First-principles data

Calculations on an O vacancy near the nitrided SiO2/4H-SiC interface (polar faces) (defect 0.9 Å deep in amorphous SiO2 from interface no. 1, nitridated SiO2 on the Si face of (0001) 4H-SiC, at a site bound to 2 Si) with r²SCAN (remark: one site in one model; a metastable level in HSE06; the same calculation in HSE06 missed its lab check) yield a position of the +2/+1 charge transition level relative to the valence-band maximum of 4H-SiC of 0.01 eV.